DFT results

compound & symmetry & system & theory & remark & result \\
\hline
diamond cubic Si & Fd-3m & Au on Si's site next to interstitial Cr, charge 0, spin 3/2, about C3v symmetry, nucleus: Au with 4 Si at 2.32 to 2.50 Å and 1 Cr at 2.61 Å, part of the defect, 2.61 Å from the atom with the most spin & HSE06 & transition-metal guests' couplings missed their lab check; may be spin-contaminated; sensitive to the k-mesh; the orbital term is left out, and may be large & A(¹⁹⁷Au) principal value (smallest in magnitude) 17.0 MHz; ¹⁹⁷Au principal hyperfine coupling constant of intermediate magnitude 17.0 MHz; largest-magnitude principal value of the ¹⁹⁷Au hyperfine tensor 28.2 MHz; core-polarization contribution to the isotropic ¹⁹⁷Au hyperfine coupling 1.03 MHz \\
wurtzite AlN & - & Ga–B complex (Ga$_\text{Al}$–B$_\text{Al}$), charge state 0, Cs symmetry & HSE06 at r2SCAN's lattice & - & interatomic distance d_B–N from the defect B, averaged over 4 adjacent N atoms 1.667 Å \\
bilayer of MoSiGeN4 (N-Si-N-Mo-N-Ge-N from the bottom) on WSi2N4 in AbBcBbA BcCaCcB stacking & - & anion positions in capital letters, lowest plane first, strained to remove the lattice mismatch & HSE06-D3(BJ) on r2SCAN+rVV10 geometries & not checked against measurements & electrostatic potential offset between vacuum plateaus (top minus bottom) -442.8 mV \\
SiHCl$_{2}$ on Co/Si-terminated CoSi(100) + 0.6 iPr-dad/nm² precoverage & - & 1.56 nm² cell, iPr-dad: 1,4-diisopropyl-1,4-diazabutadiene & optB88-vdW//rev-vdW-DF2 & the same calculation in rev-vdW-DF2 missed its lab check on clean surfaces; the clean surface's cell may differ in width & adsorption energy difference from the bare surface (positive if weaker) -0.15 eV \\
rhombohedral Bi$_{2}$Te$_{3}$ & - & Ta substituting for Bi (Ta$_\text{Bi}$) & DD-RSH-CAM & a charge may not be stable; this method missed its lab check on levels & zero-phonon transition energy for hole capture by the q = +1 defect 0.41 eV; reorganization energy for hole capture by the q = +1 defect 0.11 eV; emission peak energy for radiative hole capture in charge state +1 0.30 eV; spectral width of the emission at T = 300 K (h⁺ capture, initial q = +1) 0.18 eV \\
SiO$_{2}$/Al$_{0.25}$Ga$_{0.75}$N system (polar Al$_{0.25}$Ga$_{0.75}$N orientations) & - & Ga atom (bonded to 3 N at 2.01 to 2.03 Å; 0.0 Å from the defect's centre; 0.5 Å into the Al0.25Ga0.75N from the interface at the metal face (0001) of Al0.25Ga0.75N) at a Ga dangling bond (backed by three N) (charge 0; spin moment 1 μB; 0.5 Å into the Al0.25Ga0.75N from the interface at the metal face (0001) of Al0.25Ga0.75N) in a stack & HSE06 ΔSCF & atoms' shifts narrowly missed their lab check; one small model of the interface; the mean of any spin-split line & ΔBE (Ga 2p, same atom, with defect minus without) 0.10 eV \\
SiH$_{2}$I surface species on the silicon termination of C54-TiSi$_{2}$(111) with C$_{6}$H$_{6}$ preadsorbed at an areal density of 1.7 nm⁻² & - & in-plane cell area 1.82 nm² & r2SCAN+rVV10//rev-vdW-DF2 & the same calculation in rev-vdW-DF2 missed its lab check on clean surfaces & formation energy referenced to gas-phase SiH$_{4}$, HI and H$_{2}$ -1.59 eV \\
bond scission of adsorbed CCHCH$_{2}$CHCCH$_{2}$CH$_{2}$CO that gives CCHCH$_{2}$CHCCHCH$_{2}$CO* and H* on platinum (111) & - & - & rev-vdW-DF2 & not checked against measurements & energy of reaction with all species adsorbed separately 0.01 eV \\